Simulation summary

At the ωB97M-V//r²SCAN+rVV10 level, the reaction Al* + F* + HBr(g) → AlBr* + HF(g) at a top Al atom (originally bonded to 5 F) on (11$\bar{2}$0) surface of α-AlF$_{3}$ (1.39 nm² slab cell) (remark: not checked against measurements) shows a reaction energy of ligand uptake of 0.23 eV. At the DFT-r2SCAN level, an O atom (neighbours Zn at 2.00 Å (which has 3 O), In at 2.14 Å (5 O), In at 2.22 Å (5 O), Zn at 2.23 Å (5 O), Zn at 2.24 Å (5 O); 2.85 Å from the defect) at an O vacancy with one H 2.7 Å away (charge 0; as H on metal; the missing O was bonded to 1 In and 3 Zn; the metals nearest to the vacant site are Zn at 1.8 Å, Zn at 1.9 Å, Zn at 1.9 Å, In at 2.6 Å and In at 2.9 Å) in amorphous InZnO_x (In/Zn = 1/2) (remark: not checked against measurements; a learned potential made the glass; it may ionize in a larger cell; this form is never the stable one in HSE06) shows a ¹⁷O isotropic hyperfine coupling constant of -37.0 MHz, an oxygen-17 principal hyperfine parameter A of smallest magnitude of -28.9 MHz, an oxygen-17 principal hyperfine parameter A of intermediate magnitude of -29.0 MHz and a ¹⁷O HFC tensor principal value of greatest magnitude of -53.0 MHz.